transition-state theory on r2SCAN+rVV10 predicts that the reaction C2H5O* → C2H5* + O* at a full inhibitor layer of ethanol (bound by EtOH → C2H5O* + ½ H2; 4.7 per nm²) on bare copper(111) (supercell area of 1.48 nm²) (remark: this method missed its lab check on layers' densities and losses; with estimated vibrations) has a log₁₀(Af/s⁻¹) at 250 °C of 13.8 and a log10 of the forward reaction rate constant in s⁻¹, T = 250 °C of -2.8.